First-principles data

| compound | space group | system | functional | remark | result |
|---|---|---|---|---|---|
| α-quartz silicon dioxide | No. 154 | germanium–hafnium complex (Ge_Si–Hf_Si), charge -1, spin 1/2, about C1 symmetry, nucleus: O with 1 Si at 1.59 Å and 1 Ge at 1.83 Å, 1.83 Å from the atom with the most spin | DFT-HSE06 | a lower, rearranged state exists | ¹⁷O A_iso -139 MHz; electron–nuclear dipolar coupling constant T for ¹⁷O (A∥ = A_iso + 2T) -20.2 MHz; eQV_zz/h at the ¹⁷O nucleus -4.62 MHz; quadrupolar asymmetry parameter ηQ 0.60; net unpaired spin inside the atomic Voronoi polyhedron 0.130 electrons; net s-electron spin within the atom's projector augmented-wave sphere 0.016 electrons |
| gas-phase ligand exchange between TiBr4 and In(CH3)3 to form Ti(CH3)Br3 and In(CH3)2Br | - | - | ωB97X-D3(BJ) | - | reaction entropy change ΔS at 298 K and a pressure of 1 bar 8.5 J/(mol K); ΔZPVE from reactants to products 0.7 kJ/mol |
| third transition state in the aqueous cleavage of the Si-O bond of Si(OH)F2-OH by two HF | - | 3 further explicit waters, etchant at 1 mol/L, its parts already together, associative path; at this point: Si-O breaks | ωB97M-V/SMD//B3LYP-D4 | - | Wiberg bond index of the Si–O bond to the leaving group 0.24; IAO atomic charge at the Si centre 2.06 e; leaving O atom charge (IAO) -0.68 e |
| monoclinic zirconium dioxide | No. 14 | carbon–hafnium complex (C_O–Hf_Zr), charge -1, spin 1/2, on the O site with 4 Zr at a mean 2.21 Å, about C1 symmetry, nucleus: O with 2 Zr at 2.05 to 2.06 Å and 1 Hf at 2.16 Å, 2.95 Å from the atom with the most spin | r2SCAN on HSE06 geometries | this charge is never the stable one; in a test radical the isotropic part was over 25% off the all-electron value | ¹⁷O A_iso -7.64 MHz; electron–nuclear dipolar coupling constant T for ¹⁷O (A∥ = A_iso + 2T) -3.60 MHz |